PBEsol0 run on Nb2Sc2SrBa3O12 (space group P4mm) (remark: doubtful: it includes the strain energy of another functional's geometry) finished: mixing enthalpy with respect to P4/mmm Ba2ScNbO6 and P4/mmm Sr2ScNbO6 = 0.811 meV/atom
PBEsol0 run on NbScSrBaO6 (space group P4/nmm) (remark: doubtful: it includes the strain energy of another functional's geometry) finished: mixing enthalpy with respect to P4/mmm Ba2ScNbO6 and P4/mmm Sr2ScNbO6 = 4.142 meV/atom
DFT (PBE) run on Nb2Sc2Sr3BaO12 (space group P4mm) (remark: doubtful: the cell and its end members may not have kept one structure) finished: mixing enthalpy with respect to P4/mmm Ba2ScNbO6 and P4/mmm Sr2ScNbO6 = 0.844 meV/atom